DFT results

formula; symmetry; theory; density of states within about 0.4 eV of the Fermi energy [states/eV per atom]; maximum local spin moment [μB]
Sn₃U; P4/mmm; HSE06; 0.443; 2.638